DFT results

We ran GFN1-xTB (tight binding) on SnGe9Si2 [Cm, monoclinic] and found that its calculated HOMO-LUMO energy gap ΔEHL is 0.066 eV.
When a neutral oxygen interstitial defect in Cu5Pd3 [Cmmm, orthorhombic] (Pd-rich limit, 32-atom supercell) is calculated with WC (remark: doubtful: it includes the strain energy of another functional's geometry), the formation energy is -0.17 eV.
When Ta substituting for Zr in ScZrBi [I4/mmm] (1 in 10) is calculated with BEEF-vdW (remark: doubtful: it includes the strain energy of another functional's geometry), the substitutional energy is 0.87 eV.
We ran DFT-LDA on the (11-20) surface of RhNbBaO6 [P312, trigonal] (5.3 Å thick) and found that its ionization potential is 5.64 eV.
We ran DFT (PBEsol) on Al substituting for As (site 1 of 3) in Sr2AuCu3As4 [P-4m2] (1 in 16) and found that its electronic DOS in a window of about ±0.4 eV centered on the Fermi energy is 0.322 states/eV per atom.
We ran HSE06 hybrid DFT on a neutral Ge vacancy (5-fold site) in YPt2Ge2 [P4/nmm] (30-atom cell) and found that its electronic DOS in a window of about ±0.4 eV centered on the Fermi energy is 0.417 states/eV per atom.
We ran DFT (PBEsol) on Br substituting for O (3-fold site) in SrCuO2 [Cmcm] (1 in 16) and found that its electronic DOS in a window of about ±0.4 eV centered on the Fermi energy is 0.202 states/eV per atom.
We ran BEEF-vdW on the (100) surface of GaPd2Ca2 [C2/c, monoclinic] (19.1 Å thick) (remark: doubtful: it includes the strain energy of another functional's geometry) and found that its γ_surf is 0.84 J m-2.
When InAg5F8 [I-4, tetragonal] is calculated with PBEsol+D3(BJ), the calculated HOMO-LUMO energy gap ΔEHL is 0.000 eV.
When a neutral vacancy on the gold sublattice (next to 1 Au, 12 Ni and 3 Sc) in Au3Ni8Sc [R3m, rhombohedral] (simulation box of 36 atoms) is calculated with r²SCAN+rVV10, the electronic DOS in a window of about ±0.4 eV centered on the Fermi energy is 1.095 states/eV per atom.
We ran MACE-MPA-0 (machine-learned potential) on PtCoHf6 [Pm-3, cubic] and found that its energy of mixing ΔE_mix (reference states: Hf3Pt and Hf3Co, both in space group Pm-3n) is -10.30 meV/atom.
When Sn substituting for Ga in Ga6Ge5 [R-3c] (1 in 36) is calculated with HSE06 hybrid DFT (remark: doubtful: it includes the strain energy of another functional's geometry), the substitutional energy is 0.97 eV.